Calculated properties

- S-decorated O vacancy near the interface of amorphous SiO2 on amorphous InGaZnO4 (interface model 2), distance from interface 1 into the amorphous SiO2: 1.7 Å: HSE06 hybrid DFT (remark: one site in one model; this method missed its lab check) isotropic 33S hyperfine splitting constant of the atom bearing the most spin density, in the +1 charge state 25.1 MHz